1. NaBVO4 (I-4): MACE-MPA-0 (machine-learned potential) volume per atom 12.7 Å³/atom